First-principles data

Compound; Symmetry; Case; Theory; Remark; Work function [eV]
monoclinic F8 Ni1 Pd2(100) surface; No. 12; 8.9 Å thick film; SOGGA; "not the ground state; doubtful"; 6.78
orthorhombic Ga1 Pd1 Y1(001) surface; No. 62; 7.5 Å thick film; r2SCAN+SOC; -; 3.19
orthorhombic P1 Sc1 Zr2(010) surface; No. 63; 10.4 Å thick film; r2SCAN; -; 3.81
orthorhombic B1 Mn2(010) surface; No. 70; 5.3 Å thick film; PBEsol; doubtful; 4.24
Pt4In; I4/m; (100) surface, 12.5 Å film; mBEEF; -; 5.19
cubic Ce1 Sb1(001) surface; No. 225; 12.5 Å thick film; optPBE-vdW; -; 3.82
β-RbCO₂(010) surface; -; 11.3 Å thick film; r2SCAN+D3(BJ); -; 3.93
Au4Cu2Zn3; C2/m; (001) surface, 11.8 Å film; r2SCAN; -; 4.58
hexagonal In3 Pt1 Sn2 Y3(10-10) surface; No. 189; 13.0 Å thick film; r2SCAN+D3(BJ)-ATM; -; 3.54
C1 Ta1 Ti1 Zn1; -; slab model of the (11-20) surface, thickness ≈ 9 Å, indices referred to the ordered cell; HSE12s+SOC; -; 3.21
tetragonal Zn3 Zr2(100) surface; No. 127; 6.5 Å thick film; r2SCAN; -; 3.26
V10Co; C2/m; (110) surface, 7.7 Å film; r2SCAN+rVV10; -; 4.13
tetragonal Al1 Co2 U2(100) surface; No. 127; 10.5 Å thick film; GAM; doubtful; 2.96
NbW; Fd-3m; (111) surface, 7.4 Å film; HSE06; -; 3.42
tetragonal Au4 Cu5 Pt1(101) surface; No. 123; 11.0 Å thick film; PBEsol; -; 4.98
tetragonal Ge1 Ir2 La1 Si1(100) surface; No. 107; 12.4 Å thick film; r2SCAN; -; 4.19
rhombohedral In2 N1 Ti2(11-20) surface; No. 166; 9.4 Å thick film; PBEsol; -; 3.71
Pt4NiCu5; -; (100) film, about 13 Å thick (on the ordered crystal's own axes), with Ag for the outermost Cu; PBEsol; -; 4.83
monoclinic Ni5 Ta1(100) surface; No. 12; 15.2 Å thick film; r2SCAN; -; 4.66
orthorhombic Ga1 Ir3 Zn2(010) surface; No. 65; 19.1 Å thick film; PBEsol; -; 5.14
monoclinic Sc3 Se1 Te1(010) surface; No. 11; 3.9 Å thick film; r2SCAN; -; 3.20
S1 Se3 Sn1 Ta1; -; two-dimensional crystal; r2SCAN; doubtful; 5.29
tetragonal Ca1 Ir4 Si2(001) surface; No. 136; 3.8 Å thick film; HSE06; -; 4.44
trigonal Ta2 W1(10-10) surface; No. 164; 7.9 Å thick film; HISS; -; 3.94
GaAlSe2; -; Bi substituting for Se (next to 3 Ga) in a sheet, 5.56% Bi; PBEsol; doubtful; 5.00
tetragonal Ni5 Rh4(100) surface; No. 139; 7.7 Å thick film; PBEsol; -; 4.51
hexagonal Ag3 Te1(10-10) surface; No. 194; 10.7 Å thick film; optB86b-vdW; -; 4.73
Sc6Ag5Sn; Immm; (001) surface, 14.4 Å film; PBEsol; -; 3.72
monoclinic Cu2 Rh1 Se4(001) surface; No. 10; 11.4 Å thick film; PBEsol; -; 5.07
tetragonal Ta1 Ti2 Zn1(110) surface; No. 123; 4.5 Å thick film; BEEF-vdW; -; 4.38
HfTaS2Se2; -; Ti substituting for Hf in a sheet, 1 in 6; LDA; doubtful; 5.25
tetragonal La4 Mg3 Y1(110) surface; No. 123; 13.6 Å thick film; MGGAC; -; 3.06